Computed values

Within PW91, a sheet of Pt2SSe2Te [P3m1] (1 layer) is found to have a calculated E_g of 0.19 eV.
Within GGA-PBE, NbTa2N3(010) surface [#38] (5.9 Å thick layer) is found to have a calculated E_g of 0.00 eV.
CdCu2La2(100) surface [#65] (4.3 Å thick layer) was studied in GGA-PBE, where its calculated E_g equals 0.00 eV.
A (10-10)-cut slab of CdSe (thickness ≈ 11 Å, Te substituted for the outermost Se) was studied in GGA-PBE, where its calculated E_g equals 0.84 eV.
Within vdW-DF-cx, a sheet of Mo2SSe3 [P2/m] (1 layer) is found to have a calculated E_g of 1.58 eV.
Mg3STe2 [#164] was studied in r2SCAN+D3(BJ), where its calculated E_g equals 0.95 eV.
ordered Al0.5In0.5P0.5As0.5 [#24] was studied in PBE+D4, where its calculated E_g equals 1.26 eV.
Within PBE+rVV10L, a 2D sheet of ordered GaTe0.25Se0.75 [#10] (1 monolayer) is found to have a calculated E_g of 1.56 eV.
In3P2Sb [#119] was studied in HSE, where its calculated E_g equals 0.72 eV.
Within HSE, ordered Sb2S0.5Se0.5Te2 [#12] (remark: doubtful: the step to a band edge, which was taken from another method's bands, may not hold here) is found to have a calculated E_g of 0.00 eV.
Ge3Sn3P2N6 [P-6] was studied in GGA-PBE, where its calculated E_g equals 0.00 eV.
Within PBE+D3(BJ), PbMg3O4 [#107] is found to have a calculated E_g of 2.65 eV.
In the lab, bulk Bi (R-3m) shows a smallest direct gap of 0.01 eV (0 K, L-point gap of a semimetal, indirect band overlap). Within GGA-PBE, rhombohedral Bi(10-11) surface [#166] (11.3 Å thick layer) is found to have a calculated E_g of 0.00 eV.
The (111) surface of L12 Pd3Sn [Pm-3m] (9.2 Å film) was studied in SCAN, where its calculated E_g equals 0.00 eV.
Within GGA-PBE, Zn2CdO3 [#146] is found to have a calculated E_g of 0.22 eV.
Within GGA-PBE, Ba4F4BrClI2 [#107] is found to have a calculated E_g of 4.39 eV.